Simulation summary

DFT-r2SCAN predicts that Co substituting for In in In2Si2O7 (Fd-3m) (1 in 8) has a cell spin magnetic moment of 4 μB and a maximum spin magnetic moment on a single atom of 2.935 μB.
rev-vdW-DF2 predicts that Ge<sub>2</sub>BiSbS<sub>2</sub>Te<sub>3</sub> (No. 8) (remark: doubtful) has an electron effective mass m* of 0.22 m₀.
DFT-PBEsol predicts that Ru4Ir3RhCo2 (C2) has a total magnetic moment per atom of 0.14 μ_B/atom.
DFT-PBEsol predicts that the (10-10) surface of K2AlF6 (P-3m1) (9.7 Å film) has a workfunction of 7.42 eV.
DFT-r2SCAN gives TiCu<sub>2</sub>F<sub>8</sub> (No. 164) a cell volume per atom of 11.9 Å³ per atom.
r²SCAN+SOC predicts that the Ba<sub>2</sub>Au<sub>2</sub>SnAs(11-20) surface (No. 187) (d<sub>slab</sub> = 9.2 Å) has a calculated band-gap energy of 0.00 eV.
DFT-PBEsol gives the neutral O interstitial in MgFe<sub>6</sub>P<sub>4</sub> (No. 187) (33 atoms per supercell) (remark: doubtful: the average over energy may be far from the value at the Fermi level itself, and can even change the other way) a density of states within about 0.4 eV of the Fermi energy of 0.994 states/eV per atom.
DFT-r2SCAN gives the neutral P vacancy (site 3 of 3) in In<sub>5</sub>N<sub>2</sub>P<sub>3</sub> (No. 8) (30 atoms per supercell) a mean outward relaxation of the nearest neighbours around the defect of -0.178 Å and a maximum host-atom displacement Δr<sub>max</sub> of 0.343 Å.
DFT-HSE06 predicts that the In<sub>2</sub>TiO<sub>3</sub>(100) surface (No. 62) (d<sub>slab</sub> = 6.0 Å) has a CBM depth below vacuum of 2.53 eV.
DFT-PBEsol predicts that Sb substituting for Ru in Ba3ZrRu2O9 (P63/mmc) (1 in 4) has a density of states within about 0.4 eV of the Fermi energy of 0.411 states/eV per atom.
DFT-PBEsol gives the Sc<sub>2</sub>FeCo<sub>3</sub>(10-10) surface (No. 194) (d<sub>slab</sub> = 4.2 Å) a calculated band-gap energy of 0.00 eV.
MACE-MPA-0 (machine-learned potential) predicts that LaRuFeSi<sub>2</sub> (No. 119) has a cell volume per atom of 17.2 Å³ per atom.
HISS gives K3BiAs6Se12 (P-3) a calculated largest E<sub>g</sub> near the Fermi energy of 2.445 eV and a calculated energy gap between occupied and unoccupied states of 2.445 eV.
DFT-HSE06 gives the HfMoSi(10-10) surface (No. 189) (d<sub>slab</sub> = 18.2 Å) (remark: doubtful: it includes the strain energy of another functional's geometry) a surface energy per unit area of 2.50 J m⁻².
HISS gives the KGaSe<sub>2</sub>(001) surface (No. 15) (d<sub>slab</sub> = 5.4 Å) (remark: doubtful: it includes the strain energy of another functional's geometry) a surface energy per unit area of 0.30 J m⁻².
DFT-HSE06 predicts that the TaWMo<sub>2</sub>C<sub>4</sub>(11-20) surface (No. 156) (d<sub>slab</sub> = 5.8 Å) has a calculated band-gap energy of 0.00 eV.
WC predicts that Zn<sub>2</sub>TeSe (No. 26) has a cell volume per atom of 24.9 Å³ per atom.
PBE0 gives K2MnSe2 (Ibam) (remark: not the ground state) a calculated largest E<sub>g</sub> near the Fermi energy of 3.309 eV, a calculated energy gap between occupied and unoccupied states of 3.309 eV and a maximum spin magnetic moment on a single atom of 4.468 μB.
DFT-r2SCAN predicts that the Ti<sub>2</sub>Al(100) surface (No. 62) (d<sub>slab</sub> = 10.2 Å) has a surface energy per unit area of 2.12 J m⁻².
DFT-HSE06 gives the neutral Pd vacancy in a sheet of PdCl<sub>2</sub> (36 atoms per supercell) a calculated largest E<sub>g</sub> near the Fermi energy of 1.637 eV, a calculated energy gap between occupied and unoccupied states of 1.637 eV, a cell spin magnetic moment of 2 μB and a maximum spin magnetic moment on a single atom of 0.512 μB.
DFT-PBEsol predicts that substitutional Ga on the Al site in TaCu<sub>2</sub>Al (No. 99) (substitution level 1/8) has a ΔE<sub>sub</sub> of 0.21 eV.
DFT-r2SCAN predicts that substitutional Ru on the Fe site (next to 5 Co and 3 Fe) in Fe<sub>5</sub>Co<sub>3</sub> (No. 166) (substitution level 1/20) has a length of lattice vector a of 4.023 Å, a lattice parameter c of 19.74 Å, a doped-site bond distance d<sub>avg</sub>, averaged over the 8 nearest neighbours of 2.491 Å and a lattice volume change on a per-atom basis of 1.134 %.
DFT-HSE06 predicts that substitutional Mn on the Si site in L12 Ni<sub>3</sub>Si (substitution level 1/8) has a density of states within about 0.4 eV of the Fermi energy of 0.218 states/eV per atom, a spin polarisation in the vicinity of the Fermi level of 36.35 %, a cell spin magnetic moment of 11.15 μB and a maximum spin magnetic moment on a single atom of 3.982 μB.
DFT-PBEsol gives Ca5Mg (P-62m) a density of states within about 0.4 eV of the Fermi energy of 1.202 states/eV per atom.